Crystal, Symmetry, Case, Theory, Remark, Change in the rigid work of separation per As atom (from the pure crystal's) [eV], "Peak traction (in rigid separation, estimated at r2SCAN's peak opening) [GPa]", "Relative change in the peak traction (from the pure crystal's, estimated at r2SCAN's peak opening) [%]"
Mo, "Im-3m, No. 229", "cleavage along a (100) plane doped with As at Mo sites, 2.52 As atoms/nm² (1 per 4 primitive surface cells), charge-neutral supercell, cleaved between atomic layers 1.58 Å apart", r²SCAN+rVV10 on r²SCAN geometries, not checked against measurements; r2SCAN probably overstates the clean faces' magnetism, -2.78, 39.3, -11.9